At the r²SCAN level, monoclinic NbNdO4 shows an isochoric specific heat at 298 K of 0.382 J/(g K).
According to r²SCAN, tetragonal Ba5Er8O21Zn4 (I4/m) has an isochoric specific heat at 298 K of 0.305 J/(g K).
According to r2SCAN+rVV10, Ge8Se7S (P-1) has an isochoric specific heat at 298 K of 0.327 J/(g K).
According to r²SCAN, Cu2FeSiS4 (I-42m) has an isochoric specific heat at 298 K of 0.514 J/(g K).
According to r²SCAN, rhombohedral La2O6PtZn (R-3) has an isochoric specific heat at 298 K of 0.321 J/(g K).
According to r²SCAN, ZnO (R3m) has an isochoric specific heat at 298 K of 0.490 J/(g K).
At the r²SCAN level, monoclinic CuOSbSe2Sr (P21/m) shows an isochoric specific heat at 298 K of 0.312 J/(g K).
According to r2SCAN+rVV10, monoclinic CaHPO3·H2O (P21/c) has an isochoric specific heat at 298 K of 0.898 J/(g K).
According to r2SCAN+rVV10, Ba2OS (Pmn21) has an isochoric specific heat at 298 K of 0.292 J/(g K).
According to r²SCAN, orthorhombic AlS4ScZn (Imma) has an isochoric specific heat at 298 K of 0.583 J/(g K).
According to r2SCAN+rVV10, Ba3InS4Cl (I4/mcm) has an isochoric specific heat at 298 K of 0.307 J/(g K).
At the r²SCAN level, orthorhombic Na2O2Pt (Immm) shows an isochoric specific heat at 298 K of 0.378 J/(g K).
At the r2SCAN+rVV10 level, antifluorite Rb2Se (Fm-3m) shows an isochoric specific heat at 298 K of 0.296 J/(g K).
According to r2SCAN+U, monoclinic CoNa4O6Te (P2/c) has an isochoric specific heat at 298 K of 0.638 J/(g K).
At the r²SCAN level, monoclinic O3SeZn (P21/c) shows an isochoric specific heat at 298 K of 0.498 J/(g K).
According to r²SCAN, Cu2GeO3 (Cc) has an isochoric specific heat at 298 K of 0.480 J/(g K).
At the r²SCAN level, monoclinic K2MoO9P2 (C2/c) shows an isochoric specific heat at 298 K of 0.634 J/(g K).
At the r²SCAN level, orthorhombic LaN5Si3 (P212121) shows an isochoric specific heat at 298 K of 0.461 J/(g K).
At the r²SCAN level, monoclinic B2BaS4 (Cc) shows an isochoric specific heat at 298 K of 0.467 J/(g K).
According to r2SCAN+rVV10, monoclinic AuIn5Te8 (C2) has an isochoric specific heat at 298 K of 0.190 J/(g K).
At the r²SCAN level, rhombohedral As4Ga4SZn (R3m) shows an isochoric specific heat at 298 K of 0.341 J/(g K).
According to r²SCAN, orthorhombic Cu3S2Te2V (Cmm2) has an isochoric specific heat at 298 K of 0.326 J/(g K).
According to r²SCAN, KEuMo2O8 (P-1) has an isochoric specific heat at 298 K of 0.448 J/(g K).
According to r²SCAN, HoMoO4F (P21/c) has an isochoric specific heat at 298 K of 0.388 J/(g K).